| Crystal | Space group | System | Theory | Remark | Result | experimental value |
|---|---|---|---|---|---|---|
| chalcopyrite CdGeAs2 | I-42d | +3% uniaxial strain along [110] | HSE06 | - | theoretical minimum direct band gap 0.370 eV; strain energy 6.161 meV atom⁻¹; uniaxial stress (+ tensile, − compressive) 2.472 GPa | unstrained CdGeAs2 (chalcopyrite, I-42d): band gap = 0.54 eV |
| Al3 As2 P1 | Imm2 | - | r2SCAN | - | B<sub>0</sub> 81 GPa | - |
| ordered ZnSn<sub>0.5</sub>Ge<sub>0.5</sub>N<sub>2</sub> | I-4 | - | B3LYP | without LO-TO splitting | highest-frequency Γ mode without LO–TO splitting 709 cm^-1 | - |
| Pb4SeS3 | Pm-3m | - | LDA | - | mean atomic volume 25.6 Å^3/atom | - |